DFT results

Calculations on the reaction F* + HfCl4 → Cl* + HfFCl3 at a full inhibitor layer of aniline (bound by aniline → aniline*; 3.3 per nm²) on a-HfO2 (F coverage: 6.7 nm⁻²) (in-plane cell area 1.19 nm², pressure of the gas 10 Pa) with transition-state theory on HSE06-D3(BJ)//r2SCAN+rVV10 (remark: not checked against measurements; from a constrained structure, not a true saddle; one patch of a glass that a learned potential made; the slab has a lower form; the top may be a constrained point on the way into the layer; with estimated vibrations) yield a log10 of the rate constant from the adsorbed state in s⁻¹ at 250 °C of 7.0, a log10 kr (reverse reaction, kr in s⁻¹) at 250 °C of 7.6 and a base-10 logarithm of the reactive sticking coefficient, 250 °C of -4.0.